compound & space group & case & theory & remark & substitution energy E$_{sub}$ [eV] \\
\hline
caesium silver indium chloride (Cs₂AgInCl₆) & I4/mmm & Se-on-Cl substitution, 1/18 substitution & r2SCAN+D4 & - & 3.0 \\
Cd4ZnO5 & R3m & Cu substituting for Zn, 1 in 4 & vdW-DF-cx & doubtful: it includes the strain energy of another functional's geometry & 2.7 \\
Pt$_{2}$Si & P31m & Al atom occupying a Pt lattice site (Al$_{\mathrm{Pt}}$) (11-fold site), on 1 of 18 sublattice sites & PET-OMat-S (machine-learned potential) & doubtful: the cell's symmetry or starting geometry may have kept it from a lower structure & -0.1 \\
Mg$_{4}$AuCu & I422 & Mn atom occupying a Cu lattice site (Mn$_{\mathrm{Cu}}$), on 1 of 4 sublattice sites & r2SCAN+rVV10 & - & 0.6 \\
BiTe2Br4 & P-1 & Sb substituting for Te (site 2 of 2), 1 in 8 & r2SCAN+D3(BJ) & - & 0.2 \\
AgGaO$_{2}$ & Pna2$_{1}$ & Ge atom occupying a Ga lattice site (Ge$_{\mathrm{Ga}}$), on 1 of 8 sublattice sites & GGA-PBEsol & doubtful & 0.4 \\
Pt$_{6}$Cu$_{5}$ & P1 & Co atom occupying a Cu lattice site (Co$_{\mathrm{Cu}}$) (site 4 of 5), on 1 of 15 sublattice sites & GGA-PBEsol & - & 0.5 \\
chalcopyrite CuInS2 & I-42d & Ag substituting for In, 1 in 8 & HSE & doubtful: it includes the strain energy of another functional's geometry & 2.7 \\
MgCdSe2 & P-4m2 & Bi substituting for Se, 1 in 16 & GGA-PBEsol & - & 3.2 \\
Zr$_{2}$VMnGe$_{2}$ & P-4m2 & Fe atom occupying a Mn lattice site (Fe$_{\mathrm{Mn}}$), on 1 of 4 sublattice sites & GGA-PBEsol & doubtful & 0.1 \\
ZnIn$_{2}$S$_{2}$Se$_{2}$ & P1 & As atom occupying a Se lattice site (As$_{\mathrm{Se}}$) (site 2 of 2), on 1 of 10 sublattice sites & GGA-PBEsol & - & 1.8 \\
HfTaNb & P3m1 & vanadium atom occupying a Nb lattice site, on 1 of 9 sublattice sites & MS1 & doubtful: it includes the strain energy of another functional's geometry & 0.3 \\
KCu$_{3}$Se$_{2}$ & C2/m & Mg atom occupying a Cu lattice site (Mg$_{\mathrm{Cu}}$) (9-fold site), on 1 of 18 sublattice sites & r²SCAN & - & -0.7 \\
Hf$_{2}$V$_{3}$Rh & R-3m & Zr atom occupying a Hf lattice site (Zr$_{\mathrm{Hf}}$), on 1 of 8 sublattice sites & HSE & doubtful: it includes the strain energy of another functional's geometry & 0.1 \\
Sn$_{3}$SeTe$_{2}$ & P-3m1 & Cl atom occupying a Se lattice site (Cl$_{\mathrm{Se}}$), on 1 of 4 sublattice sites & HSE & doubtful: it includes the strain energy of another functional's geometry & 0.3 \\
ZrVI$_{6}$ & P-31m & Se atom occupying an I lattice site (Se$_{\mathrm{I}}$), on 1 of 18 sublattice sites & HSE06+D3(BJ) & not the ground state; doubtful: it includes the strain energy of another functional's geometry & 1.3 \\